First-principles data

antifluorite Rb2Se (Fm-3m) was studied in r2SCAN+rVV10, where its shear modulus equals 7 GPa and its Young's modulus equals 17 GPa.
Within r2SCAN+rVV10, Ag2CdSnTe2Se2 (Fmm2, no. 42) is found to have a shear modulus of 12 GPa and a Young's modulus of 33 GPa.
Within r2SCAN meta-GGA, Ba2PbTiO6 (Pc, no. 7) is found to have a shear modulus of 55 GPa and a Young's modulus of 141 GPa.
Within r2SCAN meta-GGA, Ca2OSe (Pmmm) is found to have a shear modulus of 40 GPa and a Young's modulus of 101 GPa.
Th3N3BrF2 (R-3m, no. 166) was studied in r2SCAN+rVV10, where its shear modulus equals 32 GPa and its Young's modulus equals 85 GPa.
RbCdBO3 (P2_13, no. 198) was studied in r2SCAN+rVV10, where its shear modulus equals 11 GPa and its Young's modulus equals 32 GPa.
Al8O7Cl8 (P2_1/m, no. 11) was studied in r2SCAN+rVV10, where its shear modulus equals 35 GPa and its Young's modulus equals 85 GPa.
Within r2SCAN meta-GGA, BeWN2 (R3m, no. 160) is found to have a shear modulus of 196 GPa and a Young's modulus of 485 GPa.
Within r2SCAN meta-GGA, Hf3N2 (Immm, no. 71) is found to have a shear modulus of 114 GPa and a Young's modulus of 290 GPa.
HfTa8Al (C2/m, no. 12) was studied in r2SCAN meta-GGA, where its shear modulus equals 44 GPa and its Young's modulus equals 121 GPa.
Within r2SCAN meta-GGA, TiBe2C2 (P-3m1, no. 164) is found to have a shear modulus of 232 GPa and a Young's modulus of 522 GPa.
Within r2SCAN+rVV10, In15Se14 (R-3, no. 148) is found to have a shear modulus of 10 GPa and a Young's modulus of 24 GPa.